Computed values

[r2SCAN+D3(BJ)] C₆H₂F₄ (P2₁/c), P = 2 GPa: maximum distance from F to its first-shell neighbors = 1.342 angstrom, relative volume change = -10.76 %
[hybrid DFT (HSE06)] Ag₂AsOF₅ (Imm2), (001) in-plane biaxial strain of +2%: maximum distance from F to its first-shell neighbors = 1.816 angstrom, perpendicular strain ε⊥ along the (001) normal = -1.728 %
[r2SCAN+D3(BJ)] PtNO₂F₆ (Cmmm), -1.6% uniaxial strain parallel to [010]: maximum distance from F to its first-shell neighbors = 1.911 angstrom, ⟨ε⊥⟩ = 0.613 %
[r2SCAN+D3(BJ)] CCl₂F₃I (Cmce), -2.4% uniaxial strain parallel to [001]: maximum distance from F to its first-shell neighbors = 1.317 angstrom, ⟨ε⊥⟩ = 0.868 %